Computed values

LAK on r²SCAN geometries gives a Zn atom (bonded to 4 O; 2.76 Å from the defect) at an O vacancy (charge 0; the missing O was bonded to 3 In and 1 Zn; nearest metals In at 1.5 Å, In at 2.0 Å, Zn at 2.8 Å, In at 2.8 Å and In at 3.3 Å) in InGaZnO4 (amorphous, low density, 5.24 g/cm³) (remark: such values missed their lab check; a learned potential made the glass) a ⁶⁷Zn quadrupole coupling C_Q (eQV_zz/h) of 27.7 MHz.
RPBE ΔSCF on r²SCAN+rVV10 geometries gives a Cl atom (bonded to Hf) of intact adsorbed HfCl4 on bare C54-TiSi2(001) (coverage 0.64 per nm²) (remark: not checked against measurements; the thin slab distorts; the surface is metastable, as it has a lower form; partly dissociated, with a bond stretched by over 18%) a Cl 2p3/2 BE shift (after adding the work function of the surface without adsorbates, reference: Cl attached to Hf in HfCl4 vapor) of -3.91 eV.
r²SCAN+rVV10 gives HfO2 (polar orthorhombic Pca2₁) doped with La on 12.5% of the cation sublattice and charge-balanced by vacancies on 3.12% of O sites ((001) layer biaxially strained by -2%, one Hf28La4O62 quasirandom cell, no configurational averaging) (remark: not checked against measurements; the polar phase is strongly distorted) a mean static relative permittivity at constant strain of 24.4, a film k value (static, out-of-plane, fixed strain) of 26.7, an average high-frequency dielectric constant ε∞ of 4.69, an εaa(0) at fixed strain, a being the long axis of 21.8, a clamped static relative permittivity along b of 24.6 and an εc at fixed strain (static, polar axis) of 26.7.
LAK predicts that AlPt2 (Pmma) (r2SCAN-optimized geometry with lattice parameters b < c < a) has a ⟨vF⟩ of 3.80 ×10⁵ m/s.